DFT results

| Crystal | Symmetry | Theory | Result |
|---|---|---|---|
| lithium gold sulfide LiAuS | Cmcm, no. 63 | vdW-DF3-opt2 | harmonic average of the effective mass of holes over crystal directions 0.661 m0; arithmetic mean of the Voigt and Reuss shear moduli 8.11 GPa; Young's modulus E in the Hill approximation 21.91 GPa; Voigt-Reuss-Hill Poisson ratio ν$_{VRH}$ 0.350; longitudinal acoustic velocity (polycrystalline average) 2.294 km s⁻¹ |
| Ba$_{4}$AsSe$_{2}$Br | P2/m, no. 10 | DFT (LDA) | harmonic average of the effective mass of holes over crystal directions 0.363 m0 |